First-principles data

orthorhombic FeMnPt2 (space group Pmmm) | PBEsol+SOC (remark: not the ground state) | N(E) within ~0.2 eV of E_F 1.099 states/eV per atom | largest on-site spin moment 3.367 μB | maximum magnitude of the site-projected orbital moment 0.053 μB
rhombohedral AlCOY (space group R-3m) | SevenNet-l3i5 (machine-learned potential) | elastic stiffness c44 91.16 GPa | Poisson's ratio (Hill) 0.257 | longitudinal sound velocity v_l (polycrystalline) 7.963 km/s | shear sound speed (polycrystalline) 4.553 km/s | elastic Debye temperature θ_D 632.1 K